Simulation summary

monoclinic cerium pyrosilicate; r²SCAN (remark: the magnetic order is undecided); net moment 0.18 μB/atom
GaSnBi (I4mm, tetragonal); r²SCAN; energy of formation 0.22 eV/atom
NbMoB3 (Cmcm, orthorhombic); r²SCAN; volume 9.7 Å³/atom
ordered Mg0.8Cd0.2Te (P3m1, trigonal), pair: Cd Mg; a learned potential; cost of the cheapest exchange of two atoms by a learned potential, in cells that it relaxed and DFT didn't -0.01 eV; height of the lowest other order in the smallest cells, or in any if it lies clearly below the crystal, by a learned potential, in cells that it relaxed and DFT didn't -1 meV per atom
O3-lithium chromite; Boltzmann equation in r2SCAN+U; share of the lattice thermal conductivity that is tunnelling between modes at 300 K by the Boltzmann equation in r2SCAN+U 1.57 %; mean width of the phonons, as a share of their frequency, at 300 K by the Boltzmann equation in r2SCAN+U 2.36 %
CsAu3Pb4 (P4/mmm); r²SCAN; energy of formation -0.17 eV/atom
scandium monosulphide (P63/mmc, hexagonal); anisotropic Eliashberg theory in r2SCAN; superconducting temperature by anisotropic Eliashberg theory in r2SCAN, with any correction for spin-orbit coupling 0.0 K
Y6In2O (Fm-3m); GGA-PBEsol; net moment 0.00 μB/atom
Ca2Al2Sn2O9 (Pbcn, orthorhombic); MPB, on r2SCAN with the gap of HSE06; shortest wavelength at which a waveguide's dispersion is anomalous 622 nm
ordered AlAs0.5P0.5 (R3m, rhombohedral); r²SCAN; shear modulus 48 GPa; Young's modulus 121 GPa
Ag2ZnSnS4 (I-42m), (110) surface; r²SCAN; surface energy 0.47 J/m2
lanthanum dioxide carbonate (Ama2, orthorhombic); r2SCAN+rVV10; volume 14.2 Å³/atom
Ba2Ag3InSn4 (C2, monoclinic), (11-3) surface plane; r²SCAN; surface energy 0.56 J/m2
LaCu2Sb2 (P4/nmm, tetragonal); r²SCAN; shear modulus 26 GPa; Young's modulus 71 GPa
Pd6Au5Ge (Immm, orthorhombic); r²SCAN; width of the hyperbolic range of photon energy 0.00 eV; chroma C* 6; lightness L* 81; redness a* 1; yellowness b* 6; least plasma energy over polarisations 4.82 eV
YPt3Si (P4mm, tetragonal), (111) surface plane; r²SCAN; surface energy 1.37 J/m2